First-principles data

We ran DFT (r2SCAN) on cubic perovskite lead metastannate and found that its ΔE<sub>f</sub> is -1.55 eV/atom. We ran MACE-MPA-0 (machine-learned potential) on SbAl2P3 (P3m1) and found that its ΔE<sub>f</sub> is -0.27 eV/atom. When trigonal In<sub>7</sub>Cu<sub>3</sub>Ni<sub>4</sub> (P3m1, trigonal) is calculated with DFT-PBE (remark: doubtful: it includes the strain energy of another functional's geometry), the ΔE<sub>f</sub> is 0.25 eV/atom. When orthorhombic WMnSi<sub>2</sub> (Amm2, orthorhombic) is calculated with PET-OMat-S (machine-learned potential), the ΔE<sub>f</sub> is -0.08 eV/atom. When La2RhCuSb4 (P-4m2) is calculated with revPBE, the ΔE<sub>f</sub> is -0.72 eV/atom. When cubic europium disilicide (P4<sub>1</sub>32, cubic) is calculated with DFT-PBEsol, the ΔE<sub>f</sub> is -0.50 eV/atom. When Au2P (Fd-3m) is calculated with DFT-PBEsol, the ΔE<sub>f</sub> is 0.61 eV/atom. We ran PBE+D3(BJ) on rhombohedral ReSTe (R3m, rhombohedral) and found that its ΔE<sub>f</sub> is -0.12 eV/atom.